With HSE06 on r2SCAN geometries, we obtain for P-4m2 Si3Ge with 7.5×10²⁰ Ga atoms/cm³ occupying 2.08% of the Si positions (ordered alloy, periodic array of neutral dopants, site beside 2 Si and 2 Ge, at the undoped r2SCAN lattice, site symmetry mm2, no spin-orbit coupling) (remark: this method missed its lab check; another form is close in energy, and other methods may prefer it) a rigid-band optical effective mass of the undoped host along the c axis at the same hole density of 0.347 mₑ and a rigid-band basal-plane (⊥ c) hole optical mass of the dopant-free host at the same carrier concentration of 0.349 mₑ.